When Ta_Cd in CdAs2 (cadmium diarsenide) (space group I4122, #98) (1 in 8) is calculated with DFT-r2SCAN (remark: doubtful: the moment doesn't fit the electron count, so bands are partly filled on this k-mesh), the M_tot per cell is 1.148 Bohr magnetons and the maximum site-projected spin moment is 0.733 Bohr magnetons.
When CeGaO3 (cerium gallate) (space group Pnma, #62) is calculated with PBEsol+SOC, the electronic DOS in a window of about ±0.4 eV centered on the Fermi energy is 1.285 states/eV per atom, the maximum site-projected spin moment is 0.916 Bohr magnetons and the max. abs. orbital moment on a single atom is 0.921 Bohr magnetons.
We ran HSEsol on Ti4BTe2 (space group I4/m) and found that its electronic DOS in a window of about ±0.4 eV centered on the Fermi energy is 0.627 states/eV per atom.
When the Co6Ga5Ge(010) surface (space group Cmmm, #65) (6.0 Å film) is calculated with DFT-r2SCAN, the electronic DOS in a window of about ±0.2 eV centered on the Fermi energy is 0.547 states/eV per atom, the degree of spin polarisation around EF is -14.70 % and the maximum site-projected spin moment is 0.836 Bohr magnetons.